InGaZnO4 with an amorphous structure, In atom (neighbours O at 2.05, 2.09, 2.36 and 2.43 Å; H at 1.69 Å; nearest metal Ga at 3.12 Å; 1.69 Å from the defect) at an O vacancy holding two H (charge 0; as two H on metals; the missing O was bonded to 2 In and 1 Ga; nearest metals In at 2.0 Å, Ga at 2.0 Å, In at 2.9 Å, Ga at 3.6 Å and Ga at 3.9 Å) by DFT-r2SCAN (remark: not checked against measurements; a learned potential made the glass; includes a lasting rearrangement of the glass; with the core hole its sign may differ) -> initial-state In 1s binding-energy shift (relative to its element's mean in the defect-free film) -0.11 eV, initial-state In 1s binding-energy shift (relative to the same atom without the defect) 0.39 eV